When amorphous Al2O3 with a Mn3Zr overlayer is calculated with r²SCAN (remark: a learned potential made the glass; this method failed a lab check: effective work function on HfO₂), the effective work function is 3.726 eV.
We ran r²SCAN on amorphous Al2O3 with a crystalline Ti3HfN4 overlayer, interfacial oxygen 7 nm⁻² (remark: a learned potential made the glass; this method failed its lab check) and found that its effective work function is 5.659 eV.
When amorphous ZrO2 with a largely disordered Zn3Ta overlayer, interfacial oxygen 4.5 nm⁻² is calculated with r²SCAN (remark: a learned potential made the glass; this method failed its lab check), the effective work function is 3.986 eV.
We ran r²SCAN on amorphous SiO2 with a Ti3Nb overlayer (remark: a learned potential made the glass) and found that its effective work function is 3.855 eV, its work function of the parted electrode is 3.575 eV and its unrelaxed work of separation is 3.583 J/m².